{"formula": "defect chalcopyrite CdGa2Te4", "sg": "I-4", "case": "(103) surface", "xc": "r²SCAN+rVV10", "surface energy σ [J/m²]": 0.5}
{"formula": "CuZn35O36", "sg": "P3m1", "case": "(10-10) surface", "xc": "DFT (r2SCAN)", "surface energy σ [J/m²]": 1.1}
{"formula": "Nb12InSn3", "sg": "Pmmm", "case": "(013) surface", "xc": "DFT-PBEsol", "surface energy σ [J/m²]": 2.2}
{"formula": "Te5O4F22", "sg": "I41/a", "case": "(101) slab", "xc": "r²SCAN+rVV10", "surface energy σ [J/m²]": 0.1}
{"formula": "Pt3Co2", "sg": "I4/mmm", "case": "(103) slab", "xc": "DFT (r2SCAN)", "surface energy σ [J/m²]": 2.0}
{"formula": "KB6", "sg": "Pm-3m", "case": "(100) slab", "xc": "DFT (r2SCAN)", "surface energy σ [J/m²]": 1.3}
{"formula": "Gd2SnI2", "sg": "P-3m1", "case": "(0001) surface", "xc": "r²SCAN+rVV10", "surface energy σ [J/m²]": 0.1}
{"formula": "V10Ge3Si3", "sg": "Fmm2", "case": "(111) slab", "xc": "DFT (r2SCAN)", "surface energy σ [J/m²]": 2.0}
{"formula": "Sc3SbTe2", "sg": "R-3m", "case": "(01-18) slab", "xc": "DFT-PBEsol", "surface energy σ [J/m²]": 0.8}
{"formula": "Ti3CO2", "sg": "Fddd", "case": "(103) surface", "xc": "DFT (r2SCAN)", "surface energy σ [J/m²]": 1.5}
{"formula": "Nb8Ga7BO32", "sg": "Cm", "case": "(20-1) slab", "xc": "DFT (r2SCAN)", "surface energy σ [J/m²]": 0.7}
{"formula": "WZnBa2O6", "sg": "Fm-3m", "case": "(110) slab", "xc": "r²SCAN+rVV10", "surface energy σ [J/m²]": 1.2}